First-principles data

## C3H6N10O3 (space group P1), at 8 GPa
optB88-vdW results
remark: doubtful
electron band mass: 4.58 m_e

## Ag1 Ba1 Co1 H6 (space group F-43m)
r²SCAN results
electron band mass: 1.11 m_e

## spinel ZnGa2O4 (space group Fd-3m), +1.5% biaxial strain in the (001) plane
TASK results
electron band mass: 0.29 m_e

## LiNbPtZn (space group F-43m)
PBEsol results
electron band mass: 0.21 m_e